{"formula": "orthorhombic BaPbO3", "case": "initialized in the C2/m phase", "xc": "DFT-LDA", "remark": "doubtful: it includes the strain energy of another functional's geometry", "structural energy difference relative to the Imma form [meV/atom]": 0.01}
{"formula": "LaAlO3", "sg": "I4/mcm", "xc": "DFT (PBE)", "structural energy difference relative to the Imma form [meV/atom]": 0.54}
{"formula": "BaSnO3", "sg": "R-3c", "xc": "SevenNet-l3i5 (machine-learned potential)", "structural energy difference relative to the Imma form [meV/atom]": 0.00}